HSE06 predicts that an Au_Si center in quartz (silicon dioxide) [P3_221, trigonal] (charge -2, spin 1/2, about C1 symmetry, nucleus: O with 2 Si at 1.59 to 1.64 Å, 4.73 Å from the atom with the most spin) has a ¹⁷O isotropic hyperfine coupling constant of -7.06 MHz, an A_dip(¹⁷O) (A∥ = A_iso + 2A_dip) of -0.98 MHz, an oxygen-17 quadrupole coupling constant (QCC) of -5.31 MHz, a quadrupolar asymmetry parameter ηQ of 0.24, an integrated spin magnetization in the atom's Voronoi volume of 0.006 electrons and a PAW-sphere s spin population of the atom of 0.001 electrons.
DD-PBE0 on HSE06 geometries gives a nearest-neighbor C_O–H_i pair in monoclinic hafnium dioxide (charge 0, spin 1/2, on the O site with 3 Hf at a mean 2.08 Å, about C1 symmetry, nucleus: O with 3 Hf at 2.05 to 2.13 Å, 2.86 Å from the atom with the most spin) (remark: this charge is never the stable one) a ¹⁷O isotropic hyperfine coupling constant of -11.8 MHz, an A_dip(¹⁷O) (A∥ = A_iso + 2A_dip) of -5.07 MHz, an oxygen-17 quadrupole coupling constant (QCC) of -0.75 MHz and an integrated spin magnetization in the atom's Voronoi volume of 0.035 electrons.